A C atom (bonded to 2 H, N and C; C-N 1.46 Å, C-C 1.52 Å; one of 3 alike) of intact adsorbed Hf(NEtMe)4 on amorphous SiO2 surface with OH at an areal density of 4.1 nm⁻² (0.69 nm⁻² coverage) was studied in HSE06 ΔSCF on r2SCAN+rVV10 geometries (remark: not checked against measurements; one small patch, and a learned potential made the glass; the surface is metastable, as it has a lower form; at best metastable, as a reacted form is lower), where its core-level C 1s binding-energy shift (relative to C bonded to 2 H, N and C in gaseous Hf(NEtMe)4) equals 0.06 eV.